Calculated properties

HSE06 on r2SCAN geometries gives an In atom (bonded to 5 O; to 6 O without the defect; 2.41 Å from the defect) at an O vacancy holding one H (charge +1; as H on metal; the missing O was bonded to 2 In and 2 Zn; nearest metals Zn at 1.9 Å, In at 2.0 Å, In at 2.4 Å, Zn at 2.5 Å and Zn at 3.8 Å) in amorphous InGaZnO4 (remark: such values missed their lab check, which had only other elements; a learned potential made the glass; the sign means little, as η is near 1) a ¹¹⁵In NQCC (C_Q) of -257 MHz.
transition-state theory on optB88-vdW//r2SCAN+rVV10 gives the reaction Ru(tmm)(CO)3 → C7H5O3Ru* + H* (by C-H scission; Ru(tmm)(CO)3 = tricarbonyl(trimethylenemethane)ruthenium) at a full inhibitor layer of pyridine (bound by pyridine → pyridine*; 2.5 per nm²) on clean Ru(0001) (1.57 nm² slab cell, gas phase at 10 Pa) (remark: not checked against measurements; an unconfirmed saddle; the inhibitors move aside, over an unknown barrier; with estimated vibrations) an Arrhenius activation energy of the surface reaction starting from the adsorbed state at 250 °C of 1.18 eV, a decadic logarithm of the rate coefficient in s⁻¹ for reaction out of the adsorbed state at 250 °C of 1.1, a base-10 logarithm of the reverse rate coefficient in s⁻¹ at 250 °C of 4.0 and a lg of the reactive collision probability at the surface at 250 °C of -10.5.
LAK on r2SCAN geometries gives an In atom (neighbours O at 2.04, 2.11, 2.12, 2.27 and 2.40 Å; nearest metal Zn at 3.27 Å; 5.8 Å from the defect) at an O vacancy (charge +1; the missing O was bonded to 1 In and 3 Zn; nearest metals In at 1.8 Å, Zn at 1.9 Å, Zn at 2.2 Å, Zn at 2.6 Å and Zn at 3.3 Å) in In-Zn-O in the amorphous phase (In:Zn at. ratio 1:1) (remark: a learned potential made the glass; it may ionize in a larger cell; this form is never the stable one in HSE06) a s contribution to the local spin moment in the PAW sphere of 0.002 electrons, an on-site p spin magnetisation within the PAW radius of 0.000 electrons and a d-orbital spin population in the atom's PAW sphere of 0.000 electrons.
r2SCAN+rVV10 gives initially clean monoclinic ZrO2(-111) with 5.3 O per nm² each replaced by 2 F (A = 1.33 nm² per surface cell) (remark: from a provisional projection) a mean F-Zr ICOHP for added F bonded to 2 Zr of -3.52 eV and an avg. F-Zr bond order from ICOBI, added F on 2 Zr of 0.39.